When YZrPt6 in P4/mmm is calculated with r2SCAN, the mean Bader basin volume (Y) is 12.2 Å³, the mean Bader basin volume (Zr) is 11.4 Å³ and the mean Bader basin volume (Pt) is 18.3 Å³.